Computed values

[GGA-PBEsol] trigonal Pb₂SeSnTe₂ [P3̄m1], (112̄0) slab, d_slab = 4.4 Å: surface energy σ = 0.27 J m⁻²
[GGA-PBEsol] orthorhombic C₄Mg₃Ru [Immm], (100) slab, d_slab = 8.5 Å: surface energy σ = 1.35 J m⁻²
[MACE-MPA-0 (machine-learned potential)] orthorhombic ordered Mg₀.₅Zn₀.₅O [Cmmm], (010) slab, d_slab = 3.9 Å: surface energy σ = 2.91 J m⁻²
[PET-OMat-S (machine-learned potential)] CoNiCu [P3m1], (11-20) surface, 3.7 Å film: surface energy σ = 2.20 J m⁻²